Calculated properties

Within r2SCAN+D3(BJ), C4Br4S3 [P-1] is found to have an electron band mass of 1.48 m_0.
Ti₃PbO [No. 221] (keeping the Ti₃SnO lattice) was studied in DFT-r2SCAN, where its magnetic moment equals 0.76 Bohr magnetons per atom.
Sc3C2Ge [P63/mmc] (-1.5% biaxial strain in the (11-20) plane) was studied in DFT-PBEsol, where its strain perpendicular to the (112̄0) plane equals 1.548 %.
TaAu₂Pd [No. 59] was studied in PET-OMat-S (machine-learned potential) (remark: without LO-TO splitting), where its highest-frequency Γ mode without LO–TO splitting equals 188 cm⁻¹.